Computed values

Q: What does DFT (LDA) give for Hf$_{2}$N$_{2}$S (P$\bar{3}$m1)?
A: The calculated widest gap near the Fermi level is 0.744 eV and the calculated gap between filled and empty levels is 0.744 eV.

Task: estimate the TPSS result for a neutral C vacancy (6-fold site) in rhombohedral Al4C3 (R-3m) (under -1.5% of biaxial strain in the (0001) plane, 28-atom cell, C-rich) (remark: doubtful: it includes the strain energy of another functional's geometry).
Answer: defect formation energy 3.07 eV

Q: What does PET-OMat-S+D3(BJ) (machine-learned potential) give for Cd$_{5}$HgSe$_{3}$Te$_{3}$ (Cm)?
A: The shear modulus (Hill average) is 11.53 GPa, the Young's modulus (Hill average) is 31.73 GPa, the Poisson's ratio (Hill average) is 0.375, the longitudinal speed of sound in a polycrystal is 3.099 km/s, the transverse speed of sound in a polycrystal is 1.384 km/s and the elastic Debye temperature is 146.8 K.

Q: What does r2SCAN+rVV10 give for the (010) surface plane of VCoCu (Imm2) (14.0 Å slab)?
A: The surface energy is 3.36 J/m2.

Task: estimate the DFT (PBEsol) result for the (001) surface plane of fcc Yb (Fm$\bar{3}$m) (10.7 Å slab) (remark: doubtful: it includes the strain energy of another functional's geometry).
Answer: surface energy 0.64 J/m2

Task: estimate the MACE-MPA-0 (machine-learned potential) result for neutral interstitial C in HfZn$_{2}$Ge (P4/mmm) (32-atom supercell, referenced to the pure elements).
Answer: defect formation energy 0.84 eV

Q: What does WC give for the (11$\bar{2}$0) surface plane of AgAl (R$\bar{3}$m) (7.3 Å slab)?
A: The work function is 4.29 eV.

Task: estimate the MACE-MPA-0 (machine-learned potential) result for α-LiFeO2-type LiInO$_{2}$.
Answer: energy of formation -1.85 eV/atom

Task: estimate the rSCAN result for a neutral missing Al atom (site 1 of 3) in Na$_{3}$LiAl$_{4}$O$_{8}$ (C2) (32-atom supercell, referenced to the pure elements) (remark: doubtful: it includes the strain energy of another functional's geometry).
Answer: defect formation energy 13.10 eV

Q: What does DFT (PBE) give for Mg substituting for Li in Li2ZnSnO4 (C2/m) (12.5% Mg)?
A: The lattice constant a is 10.18 Å, the lattice constant b is 3.149 Å, the lattice constant c is 5.372 Å, the mean distance from the doped site to its 6 nearest neighbours is 2.163 Å and the change in volume per atom is 2.171 %.

Q: What does DFT (r2SCAN) give for neutral Hf on the Nb site (site 1 of 3) in Hf$_{2}$Ta$_{3}$Nb$_{3}$C$_{8}$ (P1) (32-atom simulation cell)?
A: The density of states within about 0.4 eV of the Fermi level is 0.283 states/eV per atom.

Q: What does DFT (PBEsol) give for a (100) film of PdNiGe2 (about 9 Å thick (on the ordered crystal's own axes), with Pt for the outermost Ni)?
A: The density of states within about 0.2 eV of the Fermi level is 0.451 states/eV per atom.